We ran MACE-MPA-0 (machine-learned potential) on lithium gold oxide (LiAu7O4) in C2/m and found that its softest optical mode frequency at q = 0 (negative if unstable) is 24.73 1/cm.

We ran SevenNet-0 (machine-learned potential) on hafnium titanium nitride (HfTiN2) in P-6m2 and found that its softest optical mode frequency at q = 0 (negative if unstable) is 162.6 1/cm.

We ran PET-MAD-S 1.6 (machine-learned potential) on ZrTa5CN5 in P3m1 and found that its softest optical mode frequency at q = 0 (negative if unstable) is 65.32 1/cm.

We ran PBEsol on K3NaTe2O8 in P-3m1 and found that its softest optical mode frequency at q = 0 (negative if unstable) is -50.04 1/cm, its mean high-frequency relative permittivity is 2.776, its static refractive index n(0) averaged over directions is 1.666 and its optical birefringence (extraordinary minus ordinary) is 0.023.

We ran MACE-MPA-0 (machine-learned potential) on the Fe-Pd compound FePd in P-6m2 and found that its softest optical mode frequency at q = 0 (negative if unstable) is 116.5 1/cm.

When the Pd-Hf compound PdHf2 in Fm-3m is calculated with r2SCAN, the softest optical mode frequency at q = 0 (negative if unstable) is 135.2 1/cm.

We ran PBE+D3 on barium oxide (Ba2O3) in I41md and found that its softest optical mode frequency at q = 0 (negative if unstable) is 43.37 1/cm.

When thorium platinum silicide (ThPt2Si2) in P4/nmm ((001) plane strained biaxially by -3%, remaining dimensions unchanged) is calculated with PBEsol, the softest optical mode frequency at q = 0 (negative if unstable) is 84.45 1/cm.

We ran PBEsol on ZrSi2N4 in R3m (+1.2% biaxial strain in the (0001) plane) and found that its softest optical mode frequency at q = 0 (negative if unstable) is 122.6 1/cm, its mean high-frequency relative permittivity is 7.873, its static refractive index n(0) averaged over directions is 2.806 and its optical birefringence (extraordinary minus ordinary) is 0.239.

We ran PBE on a sheet of lead selenide (PbSe) and found that its softest optical mode frequency at q = 0 (negative if unstable) is 32.59 1/cm.

When CdZnSe2 in P63mc (-3% biaxial strain in the (0001) plane) is calculated with PET-OMat-S (machine-learned potential), the softest optical mode frequency at q = 0 (negative if unstable) is 29.89 1/cm.

We ran LDA on cubic AlPt3 and found that its softest optical mode frequency at q = 0 (negative if unstable) is 104.4 1/cm.

When Y2Si3O9 in P63/mcm is calculated with MACE-MPA-0 (machine-learned potential), the softest optical mode frequency at q = 0 (negative if unstable) is 46.54 1/cm.

When the Lu-V-Hg compound LuVHg in I4mm is calculated with PET-OMat-S (machine-learned potential) (remark: not the ground state), the softest optical mode frequency at q = 0 (negative if unstable) is 88.30 1/cm.

When a sheet of CdH2O2 is calculated with PBEsol+U, the softest optical mode frequency at q = 0 (negative if unstable) is 220.1 1/cm.

We ran MACE-MPA-0 (machine-learned potential) on titanium iridium oxide (TiIrO4) in Cmmm (uniaxial [001] strain of -1%) and found that its softest optical mode frequency at q = 0 (negative if unstable) is -165.3 1/cm.

When potassium copper hydride (KCuH3) in I4/mcm ((001) plane strained biaxially by +3%, remaining dimensions unchanged) is calculated with PET-OMAD-S (machine-learned potential), the softest optical mode frequency at q = 0 (negative if unstable) is 92.47 1/cm.

When 4H-ZnS ((0001) biaxial strain, ε = +0.8%) is calculated with PET-OMat-S+D3(BJ) (machine-learned potential), the softest optical mode frequency at q = 0 (negative if unstable) is 56.70 1/cm.

We ran PET-OMat-S (machine-learned potential) on hafnium tantalum carbide (HfTa3C4) in Pmmm and found that its softest optical mode frequency at q = 0 (negative if unstable) is 81.64 1/cm.

We ran BLYP+D3(BJ) on barium silicide (Ba2Si) in Fm-3m and found that its softest optical mode frequency at q = 0 (negative if unstable) is 83.62 1/cm.

When TiAl3-type NbGa3 (at 15 GPa) is calculated with PBE, the softest optical mode frequency at q = 0 (negative if unstable) is 110.5 1/cm.

We ran PBEsol on AlBO3 in R-3c (keeping the GaBO3 lattice) and found that its softest optical mode frequency at q = 0 (negative if unstable) is 276.1 1/cm, its mean high-frequency relative permittivity is 3.279, its static refractive index n(0) averaged over directions is 1.811 and its optical birefringence (extraordinary minus ordinary) is -0.091.

We ran r2SCAN+D3(BJ) on WMoS2Se2 in P-6m2 ((0001) biaxial strain, ε = -1%) and found that its softest optical mode frequency at q = 0 (negative if unstable) is 28.52 1/cm.

When NaCl-type YbSe ((001) biaxial strain, ε = +3%) is calculated with PBEsol, the softest optical mode frequency at q = 0 (negative if unstable) is 108.7 1/cm, the mean high-frequency relative permittivity is 5.967, the static refractive index n(0) averaged over directions is 2.443 and the optical birefringence (extraordinary minus ordinary) is 0.020.